Calculations on the (110) facet of L21 Ru2CrSi (4.1 Å thin film) with DFT (PBEsol) (remark: not the ground state) yield a net moment of 0.4 μB per atom.
With DFT (PBEsol), we obtain for the (100) facet of SnHfO4 (P-421m, tetragonal) (4.8 Å thin film) (remark: doubtful: it includes the strain energy of another functional's geometry) a surface energy of 1.3 J/m².
Calculations on a sheet of SnSeS (P1, triclinic) (number of layers: 1) with MACE-MPA-0+D3(BJ) (machine-learned potential) yield a cleavage energy of 0.4 J/m².
Calculations on TiIn (Imma) with r2SCAN meta-GGA (remark: doubtful: it includes the strain energy of another functional's geometry) yield an energy of mixing from Ti and In in the P63/mmc structure of -181.8 meV/atom.
With DFT (PBEsol), we obtain for a neutral Te vacancy in wurtzite CdTe (P63mc) (36-atom cell) a mean outward shift of the defect site's first shell of neighbours of -0.375 Å and a largest shift of a host atom of 1.168 Å.
Calculations on PdP2 (C2/c) with r2SCAN meta-GGA (remark: doubtful: it includes the strain energy of another functional's geometry) yield an energy of formation of -0.5 eV per atom.
With DFT (PBEsol), we obtain for GaThSi (I-4m2, tetragonal) (remark: without LO-TO splitting) a top optical phonon of 380 cm⁻¹.
Calculations on the (001) facet of FeSi-type MnSi (6.8 Å thin film) with DFT (PBE) yield a density of states within about 0.2 eV of the Fermi level of 0.604 states/eV per atom, a spin polarisation near the Fermi level of -30.26 % and a largest spin moment on one atom of 2.685 μB.
Calculations on a sheet of Pt2TiTeSSe4 with revPBE (remark: doubtful: it includes the strain energy of another functional's geometry) yield an energy of mixing from TiPt2S2Se4 and TiPt2Te2Se4 as such sheets of 45.33 meV/atom.
With r2SCAN meta-GGA, we obtain for 3C-SiC (F-43m) a computed widest gap near the Fermi level of 1.737 eV and a computed gap between filled and empty levels of 1.737 eV. Measurements on SiC (F-43m) find a band gap of 2.3 eV (3C, indirect).
Calculations on AgPtSr2As2 (P-6m2, hexagonal) with DFT (PBE) (remark: doubtful) yield a density of states within about 0.4 eV of the Fermi level of 0.351 states/eV per atom.
With PBE+D3(BJ), we obtain for the neutral Se self-interstitial in ordered Hf0.5Zr0.5SeTe (Pm, monoclinic) (24-atom supercell) a largest shift of a host atom of 0.464 Å.
With DFT-LDA, we obtain for a F-on-O substitution in alpha-SnO (P4/nmm, tetragonal) (sublattice concentration 1/16) a density of states within about 0.4 eV of the Fermi level of 0.069 states/eV per atom.
With DFT (PBEsol), we obtain for the (001) facet of tetragonal WSi2 (7.8 Å thin film) a surface energy of 2.8 J/m².
With optB88-vdW, we obtain for a Nb-on-Ta substitution in Ta2O2F3 (C2/c, monoclinic) (sublattice concentration 1/8) (remark: doubtful) a density of states within about 0.4 eV of the Fermi level of 0.367 states/eV per atom.
Calculations on SnRbCsCl6 (F-43m, cubic) with DFT (PBE) yield a shear modulus (Hill average) of 4.68 GPa, a Young's modulus (Hill average) of 11.97 GPa, a highest zone-centre vibration of the computed cell of 275.0 cm⁻¹, a Poisson's ratio (Hill average) of 0.278, a longitudinal speed of sound in a polycrystal of 2.234 km/s and a transverse speed of sound in a polycrystal of 1.240 km/s.
With WC, we obtain for the (110) facet of Nowotny–Juza ZnLiP (18.3 Å thin film) a computed band gap of 1.1 eV. As measured, bulk ZnLiP (half-Heusler, F-43m) has a band gap of 2.04 eV.
With rigid-ion Morse (force field), we obtain for the (001) facet of Al2Si2O7 (C2/c, monoclinic) (8.8 Å thin film) a surface energy of 2.4 J/m².
With HSE06 hybrid DFT, we obtain for a sheet of ordered W0.5Mo0.5S2 an electron affinity of 3.8 eV.
With DFT (PBE), we obtain for an In-on-Cd substitution (site 2 of 2) in Cd2MgS3 (P63mc, hexagonal) (sublattice concentration 1/12) a substitution energy of 1.0 eV.
With DFT (PBE), we obtain for a Se-on-As substitution in zinc-blende AlAs (sublattice concentration 1/16) (remark: doubtful) a net spin moment of the cell of 0.183 μB and a largest spin moment on one atom of 0.003 μB.
Calculations on the (100) facet of ordered Ga0.2Al0.8P (I-4, tetragonal) (17.4 Å thin film) with PBEsol+D3(BJ) yield an electron affinity of 4.7 eV.
With DFT-LDA, we obtain for the (11-20) facet of SnPbSeTe (R3m, rhombohedral) (4.4 Å thin film) a surface energy of 0.3 J/m².
With PBE0@PBE, we obtain for the (110) facet of Na3Cl2Br (I4/mmm, tetragonal) (8.6 Å thin film) a computed smallest direct gap of 6.706 eV.
Calculations on the (110) facet of ordered Cd0.5Zn0.5Te (I-42d, tetragonal) (4.5 Å thin film) with DFT (PBEsol) yield an ionization potential of 5.4 eV.
Calculations on C substituting for B in Sc3BIn (R-3m) (1 in 7) with r2SCAN meta-GGA (remark: doubtful) yield a density of states within about 0.4 eV of the Fermi level of 0.646 states/eV per atom.
Calculations on the (100) facet of Ti5ZrN6 (C2/m, monoclinic) (12.8 Å thin film) with DFT (PBEsol) yield a density of states within about 0.2 eV of the Fermi level of 0.421 states/eV per atom.
With SevenNet-l3i5 (machine-learned potential), we obtain for the (010) facet of Ga3As2Sb (Imm2, orthorhombic) (6.3 Å thin film) a surface energy of 0.6 J/m².
Calculations on a neutral Ga interstitial in InGaAl4N6 (Cm) (24-atom cell, from the pure elements) with DFT-LDA (remark: doubtful: it includes the strain energy of another functional's geometry) yield a defect formation energy of 7.6 eV.
Calculations on rock-salt BaS (Fm-3m) with DFT (PBE) yield a lattice constant a of 6.427 Å, a density of 4.239 g/cm³, a mean distance to the nearest neighbour of 3.213 Å and a mean distance from S to its 6 nearest neighbours of 3.213 Å. Experimentally, it has a = 6.363 Å (cubic) and a density of 4.3 g/cm³ (cubic, 293 K).
With r2SCAN meta-GGA, we obtain for Ge4SnSiN8 (Pm) (remark: doubtful: it includes the strain energy of another functional's geometry) an energy of mixing from Ge2SiN4 and Ge2SnN4 in the P21/m structure of 50.68 meV/atom.
Calculations on a sheet of In4TeSeS2 (Cm) (2 layers) with PBE+D3(BJ) (remark: doubtful) yield an ionization potential of 5.4 eV.